DFT results

Formula	Symmetry	System	Theory	Remark	Result
Ag3 Cu3 Ti4	Amm2, #38	-	HISS	not the ground state	magnetic moment 0.51 μB/atom
CuAl2-type Ta2Ni	-	-	optB88-vdW	-	density of states within about 0.4 eV of the Fermi level 0.937 states/eV per atom
Ba6 Ni5 O15	R32, #155	selenium incorporated on the nickel sublattice (site 2 of 3), 1 in 5	r2SCAN+rVV10	-	calculated widest gap near the Fermi level 1.067 eV; calculated gap between filled and empty levels 1.067 eV
Ir1 Nb1	Pmma, #51	(001) face, 9.6 Å film	PBEsol	-	surface energy 2.62 J/m2
Hf3 N4 Ti1	C2/m, #12	carbon incorporated on the nitrogen sublattice (site 1 of 5), 1 in 24	BEEF-vdW	doubtful: it includes the strain energy of another functional's geometry	substitution energy 1.13 eV
Fe2RuCo5Ni2	Cm	-	r²SCAN	doubtful: it includes the strain energy of another functional's geometry	formation energy 0.08 eV/atom
Al1 Ca1 Ga2	Pnma, #62	(001) face, 11.2 Å film	PBEsol	-	surface energy 0.94 J/m2
Ir5 Sc1 Ti4	P4/mmm, #123	-	PBEsol	-	elastic constant C33 344.8 GPa; elastic constant C44 84.46 GPa; Poisson's ratio (Hill average) 0.325; longitudinal speed of sound in a polycrystal 5.115 km/s; transverse speed of sound in a polycrystal 2.604 km/s; elastic Debye temperature 352.6 K
Hf1 O4 Zn2	Pbam, #55	-	r²SCAN	-	electron effective mass 0.33 m_e
PdPt3S4	P42/m	Bi substituting for S, 1 in 16	HSE06	doubtful: it includes the strain energy of another functional's geometry	substitution energy 2.82 eV
Al2 In4 N3 P3	Cm, #8	neutral indium vacancy defect (next to 1 N and 3 P), 36-atom cell, from the pure elements	PBEsol	-	formation energy 1.90 eV
Sr3IrO6	P21/c	-	MS1	not the ground state	calculated widest gap near the Fermi level 0.272 eV; calculated gap between filled and empty levels 0.272 eV
La1 Pd6 Sc1	P4/mmm, #123	neutral lanthanum vacancy defect, 32-atom cell	PBEsol	-	density of states within about 0.4 eV of the Fermi level 0.695 states/eV per atom
PbOsO3	I41/amd	neutral Os interstitial, 40-atom cell	r2SCAN+SOC	-	density of states within about 0.4 eV of the Fermi level 0.499 states/eV per atom
Ga7 Pd1 Y2	P-4m2, #115	-	r²SCAN	-	density of states within about 0.4 eV of the Fermi level 0.285 states/eV per atom
Au1 Br5 K2	C2/m, #12	-	r2SCAN+rVV10	doubtful	electron effective mass 0.31 m_e
Ba6 Ni1 Pt1	P-31c, #163	(10-10) face, 13.2 Å film	HSE06	-	density of states within about 0.2 eV of the Fermi level 0.680 states/eV per atom
corundum-type In2O3	R-3c, #167	rhodium incorporated on the indium sublattice, 1 in 12	r²SCAN	-	lattice constant a 5.484 Å; lattice constant c 14.47 Å; mean distance from the doped site to its 6 nearest neighbours 2.081 Å; change in volume per atom -1.476 %
Cu2InAlTe4	I-42m	-	WC	-	calculated band gap 0.28 eV
F3 O1 V1	P21/c, #14	sheet, 2 layers	rVV10	-	electron affinity 6.61 eV
D03 Fe3Ga	-	scandium incorporated on the iron sublattice (next to 8 Fe), 1 in 24	PBEsol	-	substitution energy -0.01 eV
K2 S1 Sb2 Se1 Te2	P1, #1	-	revM06	doubtful: it includes the strain energy of another functional's geometry	energy of mixing from K2Sb2SSe3 and K2Sb2STe3 in the P1 structure 16.08 meV/atom
C4 V3 Zr1	R-3m, #166	(11-20) face, 6.0 Å film	LDA	-	density of states within about 0.2 eV of the Fermi level 0.557 states/eV per atom
Cr2 Mn3 V4	P-3m1, #164	-	HSE06	-	calculated band gap 0.00 eV